CeUPo₄ (space group #44) | r2SCAN+rVV10 | net spin moment: 0.00 Bohr magnetons per atom
CaLaAuSe₃ (space group #63) | r2SCAN+rVV10 | centroid of the occupied Se 4p PDOS (E_VBM = 0): -2.45 eV
Ni₂RhPt (space group #123) | DFT-r2SCAN | real part of the relative permittivity at 633 nm: -18 | ε2 at 633 nm: 26
La₂Ir₅Cu₅ (space group #47) | DFT-r2SCAN | real part of the relative permittivity at 633 nm: -7.2 | ε2 at 633 nm: 24